Simulation summary

rev-vdW-DF2//r2SCAN+rVV10 run on OH-terminated α-cristobalite SiO2(101), 4.9 single SiOH/nm², reaction O-VOCl2* + H → O-VOCl* + HCl (ligand's removal by a hydrogen atom; following O-H* + VOCl3 → O-VOCl2* + HCl; the grafted V is bonded to one O of the surface), cell cross-section 1.63 nm² parallel to the surface (remark: not checked against measurements) finished: activation barrier (from the adsorbed state) = 0.00 eV, transition-state energy (relative to the separated reactants) = -0.03 eV, reverse barrier (from the adsorbed products) = 1.53 eV, overall barrier (largest rise from any state to a later one, desorption included) = 0.31 eV
RPBE on r2SCAN geometries run on cubic Os-Al compound OsAl (Pm-3m, No. 221), vacancy-assisted Mn migration, Al-substitutional, in a pair with V_Al, rich limits at Δμi = 0 or zero vacancy formation energy, whichever is reached first, without other compounds (remark: the same calculation in r2SCAN missed its lab check; diffusion in real samples may be far faster) finished: activation energy of diffusion with equilibrium vacancies (Os-rich) = 6.59 eV, activation energy of diffusion with equilibrium vacancies (Al-rich) = 7.31 eV
HSE run on wurtzite AlN (P63mc, No. 186), pair made of Si incorporated on the Al sublattice and Ti incorporated on the Al sublattice (SiAl–TiAl), charge 0, spin 1, about C1 symmetry, nucleus: Al with 4 N at 1.83 to 1.90 Å, 3.16 Å from the atom with the most spin (remark: the isotropic part lacks core polarization) finished: principal ²⁷Al hyperfine value (smallest in size) = 10.0 MHz, principal ²⁷Al hyperfine value (middle in size) = 10.5 MHz, principal ²⁷Al hyperfine value (largest in size) = 12.8 MHz
rev-vdW-DF2 run on amorphous HfO2 surface carrying 6.7 × 10¹⁴ OH/cm², band of the Hf-O stretch of OH bonded to two Hf (the higher in wavenumber of 2 such; 2 modes per cell) at the reacting site after the step O-HfCl3* + H2O → O-HfCl2(OH)* + HCl (earlier: HfCl4 binds at O-H and loses Cl as HCl), cell covering 1.2 square nanometres (remark: one small patch, and a learned potential made the glass; the product may have lower forms) finished: mean length of the stretching bonds = 2.107 Å